Simulation summary

crystal, space group, case, theory, magnetic moment [μB per atom]
NiCo4Fe4Mn, "P4mm, #99", +3% axial strain in the [110] direction, GAM, 2.13
B2 CoSi, -, alternating spin-up and spin-down (111) planes, rVV10, 0.00